We ran r2SCAN on MoPd$_{3}$ [Pmmn, #59] and found that its intensity reflection coefficient at 450 nm is 67 %, its intensity reflection coefficient at 550 nm is 66 %, its intensity reflection coefficient at 633 nm is 64 % and its intensity reflection coefficient at 650 nm is 63 %.

When La$_{2}$RhSi$_{3}$ [Fmmm, #69] is calculated with r2SCAN, the volume-normalized absorption cross section of a small nanosphere in water (400–700 nm) is 13 μm²/μm³ and the volume-normalized absorption cross section of a small nanosphere in water (700–1350 nm) is 5.6 μm²/μm³.

We ran r2SCAN on Sr$_{2}$CeThN$_{4}$ [P2/m, #10] and found that its average Bader volume of Sr is 17.8 Å^3, its average Bader volume of Ce is 17.3 Å^3, its average Bader volume of Th is 19.2 Å^3 and its average Bader volume of N is 17.4 Å^3.

When MnCu4Zn [P4/mmm] is calculated with r2SCAN, the average partial charge on manganese by Bader partitioning is 0.65 e, the average partial charge on copper by Bader partitioning is -0.21 e and the average partial charge on zinc by Bader partitioning is 0.21 e.

When Zr8C2N [C2/m] is calculated with r2SCAN, the Im ε$_{inter}$ at ħω = 0.5 eV is 64, the Im ε$_{inter}$ at ħω = 0.75 eV is 45, the Im ε$_{inter}$ at ħω = 1 eV is 31, the Im ε$_{inter}$ at ħω = 1.25 eV is 25, the Im ε$_{inter}$ at ħω = 1.5 eV is 21 and the Im ε$_{inter}$ at ħω = 2 eV is 17.

We ran r2SCAN on HgZnP$_{2}$O$_{7}$ [C2, #5] and found that its O 2p orbital occupancy per atom is 5.1 and its VBM-referenced center of mass of the occupied O 2p partial DOS is -3.50 eV.

When Mg16InAl12 [Cm] is calculated with r2SCAN, the V/N is 20 Å^3/atom.

We ran HSE06 on MnMo$_{2}$O$_{8}$ [P$\bar{1}$, #2] and found that its maximum absolute local magnetic moment on Mn (atomic-sphere integration) is 2.60 μB.

When CePrSbO$_{2}$ [I4mm, #107] is calculated with r2SCAN, the M$_{tot}$ (excl. Pr 4f) is 0.00 μB per formula unit.

We ran r2SCAN on Ca$_{2}$La$_{3}$Sn$_{3}$ [P6$_{3}$/mcm, #193] (remark: metallic, and in good metals electrons carry most of the heat) and found that its K/G is 1.45, its speed of sound (longitudinal) is 4.03 km/s, its v$_{t}$ is 2.41 km/s, its mean acoustic wave velocity is 2.67 km/s, its Debye temperature (Θ$_{D}$) is 247 K and its theoretical minimum κ$_{L}$ is 0.47 W/m-K.

We ran r2SCAN+rVV10 on Cs$_{4}$RhO$_{4}$ [I4/m, #87] and found that its basal-plane hole effective mass is 15 m_0.

When RbBa$_{2}$MnCl$_{8}$ [P$\bar{1}$, #2] is calculated with r2SCAN+U+rVV10, the shortest Mn–Cl bond length is 2.29 angstrom, the shortest Ba–Cl bond length is 2.98 angstrom and the shortest Rb–Cl bond length is 3.33 angstrom.

We ran r2SCAN+rVV10 on AgHg$_{2}$InTe$_{4}$ [I$\bar{4}$2m, #121] and found that its modulus of rigidity is 13.4 GPa, its Young's modulus is 36.4 GPa, its ν is 0.36, its crystal density is 6.91 g/cc, its bulk modulus (K) is 43.8 GPa and its universal anisotropy index (5G_V/G$_{R}$ + K$_{V}$/K$_{R}$ − 6) is 1.2.

We ran r2SCAN on Ba$_{3}$Th$_{2}$UN$_{6}$ [C2/m, #12] and found that its V$_{zz}$ at the Th nucleus is 54.6 ×10²¹ V/m², its Th-site field-gradient asymmetry parameter is 0.01, its size of the Th NMR quadrupolar coupling C$_{Q}$ is 4106 MHz and its highest NQR transition frequency for Th is 1232 MHz.

We ran r2SCAN on Y$_{6}$Si$_{5}$ [Ibam, #72] and found that its Re(ε) at 633 nm is 4.8 and its ε″(633 nm) is 18.

We ran r2SCAN+rVV10 on C$_{8}$H$_{16}$CuN$_{6}$O$_{7}$ [P$\bar{1}$, #2] and found that its average partial charge on copper by Bader partitioning is 1.19 e, its average partial charge on carbon by Bader partitioning is 0.79 e, its average partial charge on oxygen by Bader partitioning is -1.25 e, its average partial charge on nitrogen by Bader partitioning is -0.99 e and its average partial charge on hydrogen by Bader partitioning is 0.45 e.

When Ca3Mg7Ga4 [C2/m] is calculated with r2SCAN, the bandwidth of hyperbolic dispersion is 0.00 eV and the average interband contribution to Im(ε) in the 800–2500 nm range is 44.

When HfZrAl$_{2}$ [Amm2, #38] is calculated with r2SCAN, the Fermi-level density of states is 0.55 per eV per atom.

We ran r2SCAN on LaCoRhAs$_{2}$ [P4/nmm, #129] and found that its Fermi-level density of states is 0.47 per eV per atom.

We ran r2SCAN+U on Fe(NH$_{3}$)$_{2}$PO$_{4}$ [P2$_{1}$/c, #14] and found that its V/N is 9 Å^3/atom.

We ran r2SCAN on Sr2FeScO5 [Cmc21] and found that its T$_{MF}$ is 524 K, its Θ$_{CW}$ is -528 K, its magnon band width is 58 meV and its spin-wave velocity along the fastest direction is 29 km/s.

We ran r2SCAN on CsMg2Zn2P3 [P-4m2] and found that its V$_{zz}$ at the Cs nucleus is -3.54 ×10²¹ V/m², its Cs-site field-gradient asymmetry parameter is 0.00, its size of the Cs NMR quadrupolar coupling C$_{Q}$ is 0.294 MHz, its highest NQR transition frequency for Cs is 0.063 MHz, its V$_{zz}$ at the Mg nucleus is -1.48 ×10²¹ V/m² and its Mg-site field-gradient asymmetry parameter is 0.46.

When Ba$_{3}$In$_{4}$Ge$_{2}$ [C2/m, #12] is calculated with r2SCAN, the intensity reflection coefficient at 450 nm is 44 %, the intensity reflection coefficient at 550 nm is 43 %, the intensity reflection coefficient at 633 nm is 46 % and the intensity reflection coefficient at 650 nm is 46 %.

When LiEuGdS3 [C2/m] is calculated with r2SCAN, the Eu 5d orbital occupancy per atom is 1.4, the Eu 4f orbital occupancy per atom is 6.9, the mean energy of the filled europium 4f states measured from the Fermi level is -0.15 eV, the Gd 5d orbital occupancy per atom is 1.9, the Gd 4f orbital occupancy per atom is 7.1 and the mean energy of the filled gadolinium 4f states measured from the Fermi level is -5.99 eV.

We ran r2SCAN on Mg$_{6}$GaBi [Amm2, #38] and found that its 11 component of the elastic stiffness tensor in Voigt notation is 70.3 GPa, its 12 component of the elastic stiffness tensor in Voigt notation is 30.8 GPa, its 13 component of the elastic stiffness tensor in Voigt notation is 27.2 GPa, its 22 component of the elastic stiffness tensor in Voigt notation is 66.5 GPa, its 23 component of the elastic stiffness tensor in Voigt notation is 33.3 GPa and its 33 component of the elastic stiffness tensor in Voigt notation is 68.6 GPa.

We ran r2SCAN on La2Ni4GaSi [P-3m1] (remark: metallic, and in good metals electrons carry most of the heat) and found that its K/G is 3.08, its speed of sound (longitudinal) is 4.54 km/s, its v$_{t}$ is 2.16 km/s, its mean acoustic wave velocity is 2.43 km/s, its Debye temperature (Θ$_{D}$) is 277 K and its theoretical minimum κ$_{L}$ is 0.72 W/m-K.

When CuNi$_{2}$Se$_{4}$ [Fd$\bar{3}$m, #227] is calculated with r2SCAN, the N_3d(E$_{F}$) of Cu in states/(eV·Cu atom) is 0.26, the N_3d(E$_{F}$) of Ni in states/(eV·Ni atom) is 0.36 and the N_4p(E$_{F}$) of Se in states/(eV·Se atom) is 0.52.

We ran r2SCAN on V$_{6}$W$_{5}$Al [Cmmm, #65] and found that its Im ε$_{inter}$ at ħω = 0.5 eV is 94, its Im ε$_{inter}$ at ħω = 0.75 eV is 69, its Im ε$_{inter}$ at ħω = 1 eV is 77, its Im ε$_{inter}$ at ħω = 1.25 eV is 57, its Im ε$_{inter}$ at ħω = 1.5 eV is 34 and its Im ε$_{inter}$ at ħω = 2 eV is 26.

When Nb$_{6}$VRu [I4/mmm, #139] is calculated with r2SCAN, the product of resistivity and electron mean free path along the least favourable axis is 15.2 ×10⁻¹⁶ Ω m².

We ran r2SCAN+rVV10 on FrP [P2$_{1}$2$_{1}$2$_{1}$, #19] and found that its average partial charge on francium by Bader partitioning is 0.71 e and its average partial charge on phosphorus by Bader partitioning is -0.71 e.

We ran r2SCAN on MoFeRhPt [I$\bar{4}$m2, #119] and found that its product of resistivity and electron mean free path along the least favourable axis is 12.0 ×10⁻¹⁶ Ω m² and its transport spin polarisation is -14 %.

We ran r2SCAN on HfNi$_{14}$Ga [P4/mmm, #123] and found that its magnetization is 0.47 T and its spin polarization ratio at the Fermi level is -75 %.